Computed values

formula & space group & system & method & remark & result & experiment \\
\hline
Ag2InGaTe4 (silver indium gallium telluride) & I-4, tetragonal & - & PBEsol & - & mass density 6.021 g/cm3; average distance from each atom to its closest neighbor 2.688 Å; lattice parameter a 6.346 Å; length of lattice vector c 12.47 Å; average distance between In and its 4 nearest neighbours 2.807 Å; average distance between Ga and its 4 nearest neighbours 2.642 Å & - \\
C54-titanium disilicide & - & (010) surface plane, 6.2 Å thin film & LDA & - & electron work function 4.92 eV & TiSi2 (Fddd): work function 4 eV (approximate mid-value of reported values) \\
WMo2CrN4 (tungsten molybdenum chromium nitride) & P-3m1, trigonal & - & PBE & - & DOS within ~0.2 eV of EF 0.462 states/eV per atom & - \\
In2CS & R3m & (11-20) surface, 7.6 Å film & PBEsol & - & calculated minimum direct band gap 0.707 eV & - \\
InSiGeNbO8 & I-4m2 & - & LDA & - & effective mass of electrons 1.35 m_0 & - \\
CoCuTe4 & P21/c & - & MACE-MPA-0 (machine-learned potential) & - & lowest Γ-point phonon frequency excluding acoustic modes (imaginary reported as negative) 62.26 cm⁻¹ & - \\
PtMnSeS3 & - & two-dimensional (2D) nanosheet & HSEsol & - & magnetic moment 0.50 μ_B/atom & - \\
ScSbSe2Te & R3m, rhombohedral & two-dimensional (2D) nanosheet, 1-layer-thick film & PBE+D3(BJ) & - & average distance from each atom to its closest neighbor 2.766 Å; out-of-plane distance between the outermost atoms 6.791 Å; lattice parameter a 4.022 Å & - \\
w-aluminium nitride & - & (10-10) surface plane, 10.8 Å thin film & HSE06@PBE & - & calculated band gap Eg 3.86 eV & bulk AlN (hexagonal, P63mc): band gap 6.28 eV (0 K) \\
Ge2P2Te & P-3m1, trigonal & two-dimensional (2D) nanosheet, 3 layers thick & LDA & - & electron work function 5.21 eV & - \\
face-centered cubic gold & - & (111) surface plane, 4.7 Å thin film & PBEsol & doubtful & DOS within ~0.2 eV of EF 0.308 states/eV per atom & - \\
HfTa2C3 (hafnium tantalum carbide) & P-3m1, trigonal & - & LDA & - & DOS within ~0.4 eV of EF 0.281 states/eV per atom & - \\
PbCdTe2 (lead cadmium telluride) & R-3m, rhombohedral & - & r²SCAN & doubtful: it includes the strain energy of another functional's geometry & enthalpy of formation -0.45 eV per atom & - \\
TaNb2N3 (tantalum niobium nitride) & P-6m2, hexagonal & (11-20) surface plane, 4.4 Å thin film & r²SCAN & - & electron work function 4.06 eV & - \\
ordered InTe0.5S0.5 & - & two-dimensional (2D) nanosheet & HSE06@PBE & doubtful & VBM depth below vacuum 6.00 eV & - \\
ordered ZnSe0.5S0.5 & Pmn2_1, orthorhombic & (100) surface plane, 7.8 Å thin film & PBEsol & - & conduction band minimum below the vacuum level 3.59 eV & - \\
Ti2NbTaAl8 intermetallic & Cm, monoclinic & - & PBEsol & - & average distance between Ti and its 12 nearest neighbours 2.823 Å; average distance between Nb and its 12 nearest neighbours 2.826 Å & - \\
Al3In2P2As3 & R3m, rhombohedral & (11-20) surface plane, 4.0 Å thin film & LDA & - & calculated minimum direct band gap 1.950 eV & - \\
zinc-blende indium monoantimonide & F-43m, cubic & (110) surface plane, 4.7 Å thin film & r²SCAN & - & specific surface energy 0.37 J/m² & - \\
MnP-type iridium monosilicide & - & (100) surface plane, 11.1 Å thin film & r2SCAN+SOC & doubtful: it includes the strain energy of another functional's geometry & specific surface energy 2.72 J/m² & - \\
CsCd4As3 (cesium cadmium arsenide) & P4/mmm, tetragonal & Sr_Cs defect, 1 out of 4 & r²SCAN & - & substitution energy E_sub 0.33 eV & - \\
ordered Si0.5Ge0.5 & P2/m, monoclinic & Bi_Ge defect (next to 1 Ge and 3 Si), 1 out of 12 & r²SCAN & doubtful: it includes the strain energy of another functional's geometry & substitution energy E_sub 1.77 eV & - \\
CSi2 & C2/m, monoclinic & (010) surface plane, 6.5 Å thin film & non-SCC DFTB (tight binding) & - & specific surface energy 1.58 J/m² & - \\
Mg5ZnO6 (magnesium zinc oxide) & Cmmm, orthorhombic & - & PBEsol & - & lattice parameter a 4.222 Å; b-axis length 12.67 Å; length of lattice vector c 4.221 Å & - \\
Ca2Sr2SiGe & Pmn2_1, orthorhombic & - & PET-MAD-S 1.6 (machine-learned potential) & - & lowest Γ-point phonon frequency excluding acoustic modes (imaginary reported as negative) 76.13 cm⁻¹ & - \\
ordered Hf0.5Zr0.5C & R-3m, rhombohedral & neutral V_Zr defect, 28-atom simulation cell, with respect to the elemental phases & PBE & doubtful: it includes the strain energy of another functional's geometry & formation energy 9.17 eV & - \\
Sn2Ge4Se3Te3 & Cm, monoclinic & (010) surface plane, 12.5 Å thin film & PBE & - & conduction band minimum below the vacuum level 4.04 eV & - \\
BiCa4SbO & Cmcm, orthorhombic & - & RPBE & doubtful: it includes the strain energy of another functional's geometry & enthalpy of formation -1.50 eV per atom & - \\
NiBi2 intermetallic & C2/m, monoclinic & (001) surface plane, 5.5 Å thin film & LDA & - & DOS within ~0.2 eV of EF 0.532 states/eV per atom & - \\
marcasite-type iron diselenide & - & (100) surface plane, 16.5 Å thin film & LDA & - & electron work function 4.94 eV & - \\
YAlO3 (yttrium monoaluminate) & R3, rhombohedral & P_O defect (next to 2 Al), x_P = 8.33% & PBE & - & lattice parameter a 5.262 Å; length of lattice vector c 16.21 Å; average bond length at the dopant site (2 nearest neighbors) 2.606 Å; relative change in mean atomic volume 4.839 % & - \\
4H-carborundum & - & (10-10) surface plane, 10.7 Å film with H-terminated surfaces & rev-vdW-DF2 & - & VBM depth below vacuum 5.21 eV & - \\